DFT results

1. o-zirconium ruthenium phosphide, under uniaxial strain of +0.5% in the [001] direction: DFT (PBE) density of states within about 0.4 eV of the Fermi level 0.559 states/eV per atom
2. tantalum sulfide (Ta₂S₅) (No. 25): DFT (PBEsol) density of states within about 0.4 eV of the Fermi level 0.316 states/eV per atom
3. W3Mo2Si10 (Fmmm), +2.4% shear strain between [100] and [001]: DFT (PBEsol) density of states within about 0.4 eV of the Fermi level 0.128 states/eV per atom, energy relative to the unstrained cell 3.547 meV/atom, shear stress 3.616 GPa
4. Pb₃Ta₃C₄Ge₂ (No. 156), with the lattice vectors of Sn₃Ta₃C₄Ge₂: rev-vdW-DF2 density of states within about 0.4 eV of the Fermi level 0.445 states/eV per atom
5. zirconium cobalt germanide (Zr₄Co₇Ge₆) (No. 229), (111) plane strained biaxially by +3.6%: PW91 density of states within about 0.4 eV of the Fermi level 0.628 states/eV per atom
6. vanadium niobium oxide (VNbO₄) (No. 51), NSP calculation: DFT (PBEsol) (remark: doubtful: the average over energy may be far from the value at the Fermi level itself, and can even change the other way) density of states within about 0.4 eV of the Fermi level 0.459 states/eV per atom
7. Pb₂Si₄C₅Ge (No. 156): rev-vdW-DF2 density of states within about 0.4 eV of the Fermi level 0.155 states/eV per atom
8. tantalum carbide (No. 156): DFT (PBE) density of states within about 0.4 eV of the Fermi level 0.413 states/eV per atom
9. bunsenite (nickel oxide): rVV10 (remark: not the ground state) density of states within about 0.4 eV of the Fermi level 0.476 states/eV per atom, spin polarisation near the Fermi level -4.25 %, largest spin moment on one atom 1.493 μB; vs measured: ordered moment 2 μB (rock salt, for Ni)
10. Ba3Ru2O7 (I4/mmm), +2% uniaxial strain along [001]: DFT (PBEsol) (remark: doubtful) density of states within about 0.4 eV of the Fermi level 0.571 states/eV per atom, largest spin moment on one atom 0.661 μB, uniaxial stress, positive in tension 2.952 GPa
11. Si₂CGe (No. 156): optB86b-vdW density of states within about 0.4 eV of the Fermi level 0.221 states/eV per atom
12. Na-Y-Ir-Ag compound NaYIr₅Ag₅ (No. 35), pressurized to 12 GPa: PBE+rVV10L density of states within about 0.4 eV of the Fermi level 0.607 states/eV per atom